Computed values

We ran r2SCAN+rVV10 on Y5GeSe5 in C2/m, #12 and found that its unscreened Drude plasma energy is 2.90 eV, its minimum unscreened plasma energy over polarizations is 2.59 eV, its lowest plasmon energy is 1.08 eV, its width of the transparency window above the plasmon is 0.31 eV, its absorptance averaged over the solar spectrum in the opaque limit is 71 % and its visible light transmittance of a 10 nm film is 62 %.

When the magnesium zirconium titanium nitride MgZr2TiN in P4/mmm, #123 is calculated with r²SCAN, the unscreened Drude plasma energy is 2.83 eV, the lowest plasmon energy is 15.48 eV, the absorptance averaged over the solar spectrum in the opaque limit is 46 %, the visible light transmittance of a 10 nm film is 25 %, the energy width ΔE of the hyperbolic window is 0.00 eV and the avg. Im ε_inter for λ from 800 to 2500 nm is 32.